We ran r²SCAN on AlGaIn2P4 in Pc and found that its formation energy is -0.50 eV/atom.
We ran HSE on GaGeSiP in R3m and found that its formation energy is -0.24 eV/atom.
When PdRbCsC2 in P3m1 is calculated with r²SCAN, the formation energy is -0.04 eV/atom.
When IBrCl in C2/m is calculated with r²SCAN+rVV10, the formation energy is -0.10 eV/atom.
We ran r²SCAN on WBe3N4 in P-43m and found that its formation energy is -0.95 eV/atom.
We ran HSE on SbAsO4 in Pnma and found that its formation energy is -1.26 eV/atom.
We ran r²SCAN on Rh2NaKO4 in P2/m and found that its formation energy is -1.28 eV/atom.
We ran r²SCAN on PdCd4S4 in P-43m and found that its formation energy is -0.53 eV/atom.
When Sn2In2Pd in P4bm is calculated with r²SCAN, the formation energy is -0.21 eV/atom.
When Ga2O2Se in Cmc2_1 is calculated with r²SCAN+D4, the formation energy is -1.59 eV/atom.
When KZnVO4 in Cc is calculated with r²SCAN, the formation energy is -2.30 eV/atom.
We ran vdW-DF3-opt2 on K2AuAs in Cmcm and found that its formation energy is -0.55 eV/atom.